Calculated properties

## polar o-phase (Pca21) ZrO2 (110) film with 8 layers of metal ions and vacuum on both sides, polar axis c, with 5 H2O taken up on each face per 37 Å² cell
r²SCAN+rVV10 results
remark: not checked against measurements
excess energy over the bulk monoclinic (P21/c) polymorph and free H2O molecules at 0 K: -239.2 meV per cation
parent-crystal ΔE vs. bulk monoclinic (P21/c): 34.8 meV per cation

## gaseous OsS3⁻, doublet, anion of: osmium trisulfide
r²SCAN-D4//ωB97X-D3(BJ) results
ΔE_elec (quartet − doublet): 0.57 eV

## the gas-phase dissociation GaMe(NiPr2) → Ga(NiPr2) + CH3
B2GP-PLYP-D3(BJ)//ωB97X-D3(BJ) results
remark: not checked against measurements
0 K bond dissociation energy: 1.01 eV

## 4H-SiC [P63mc], vacancy of C next to a vacancy of C, 4H polytype, charge +1, spin 1/2, on the hexagonal site of C and the quasi-cubic site of C, about Cs symmetry, nucleus: C with 4 Si at 1.87 to 1.90 Å, 1.88 Å from the atom with the most spin, mean of 2 alike
DD-PBE0 on HSE06 geometries results
carbon-13 contact hyperfine coupling: 6.04 MHz
dipolar part of the ¹³C hyperfine interaction, (A∥ − A_iso)/2: 1.91 MHz
∫(ρ↑ − ρ↓) dV over the atom's Voronoi cell: 0.018 electrons

## MnP-type NiSi (111) twin boundary with Cl in place of Si, 2.63 solute atoms per nm²
r²SCAN results
closest Cl-Ni approach: 2.25 Å
normal expansion relative to the clean grain boundary: 0.19 Å

## amorphous In-Zn oxide (In:Zn = 1:1), O atom (neighbours Zn at 1.96 Å (which has 4 O), Zn at 2.03 Å (4 O), In at 2.05 Å (5 O), In at 2.42 Å (3 O); 3.21 Å from the defect) at an O vacancy holding one H (charge -1; as H on metal; the missing O was bonded to 1 In and 3 Zn; nearest metals Zn at 1.8 Å, Zn at 2.1 Å, In at 2.2 Å, Zn at 2.4 Å and Zn at 3.3 Å)
r²SCAN results
remark: such values missed their lab check; a learned potential made the glass; it may ionize in a larger cell; metals trap two of the electrons, and in HSE06 such forms are almost never as stable as charge +1; the sign means little, as η is near 1
C_Q (e²qQ/h) of ¹⁷O: 2.53 MHz
EFG asymmetry parameter η: 0.94

## 3C-SiC (F-43m) with Ga on 1.56% of the C sites (7.6×10²⁰ cm⁻³), periodic array of neutral dopants, at the undoped r2SCAN lattice, no spin-orbit coupling
r²SCAN results
remark: not checked against measurements; one dopant per cell can't show mixed charge states
host-band free-carrier count per dopant: 0.00

## reaction Ir(acac)3(g) + Al(C2H5)3(g) → IrAl(s) + 3 CH2CCHCCH(g) + 3 C2H4(g) + 6 H2O(g), acac: acetylacetonate
optB88-vdW//rev-vdW-DF2 results
remark: this method missed its lab check, putting depositions too far uphill
electronic energy of reaction: 11.87 eV
reaction free energy at 200 °C with each gas at 1 bar: 3.20 eV
reaction free energy at 300 °C with each gas at 1 bar: 1.56 eV
reaction free energy at 400 °C with each gas at 1 bar: -0.06 eV

## gas-phase abstraction reaction of IrH(CO)4 with CH3 to give Ir(CO)4 and CH4
transition-state theory with Eckart tunneling on r²SCAN-D4//ωB97X-D3(BJ) results
remark: not checked against measurements; strong spin-orbit coupling is left out
log10(k_∞/cm³ molecule⁻¹ s⁻¹) at 100 °C: -12.3
log10(k_∞/cm³ molecule⁻¹ s⁻¹) at 200 °C: -12.3
log10(k_∞/cm³ molecule⁻¹ s⁻¹) at 300 °C: -12.4
log10(k_∞/cm³ molecule⁻¹ s⁻¹) at 400 °C: -12.4

## isolated Mn⁰–Se⁰ atom pair, lowest electronic state found, positive if the Se end is positive
scalar-relativistic r²SCAN results
dipole moment at a separation of 0.25 Å: -1.00 D
dipole moment at a separation of 0.3 Å: -0.21 D
dipole moment at a separation of 0.35 Å: 0.83 D
dipole moment at a separation of 0.4 Å: 1.43 D
dipole moment at a separation of 0.45 Å: 1.65 D
dipole moment at a separation of 0.5 Å: 2.77 D

## orthorhombic lutetium monosilicide [Cmcm], off-center Si on Lu's site
r²SCAN + dilute-defect thermodynamics results
remark: not checked against measurements
E_f,eff (low T, stoichiometric composition): 2.89 eV

## Ru [Fm-3m], Ti on Ru's site at the intrinsic stacking fault on (111)
r²SCAN (VASP) results
remark: not checked against measurements
segregation energy at the site closest to the fault plane (negative = bound): 0.151 eV
minimum segregation energy among sites near the fault, negative if attractive: -0.067 eV